Simulation summary

C<sub>12</sub>H<sub>18</sub>Cl<sub>4</sub>N<sub>4</sub>Zn [P-1, triclinic]
functional: r²SCAN+rVV10 shifted to the HSE06 gap
refractive index n at 27° from [100] (λ = 589 nm): 1.69
refractive index at 589 nm for light polarized at 12° to b: 1.73
n (λ = 589 nm, E at 33° to c): 1.87

CaZn(TeO<sub>3</sub>)<sub>2</sub> [C2/c, monoclinic]
functional: r²SCAN+rVV10 shifted to the HSE06 gap
refractive index n<sub>b</sub> at 589 nm: 1.89
refractive index n at 27° from [100] (λ = 589 nm): 1.89
n (λ = 589 nm, E at 35° to c): 1.96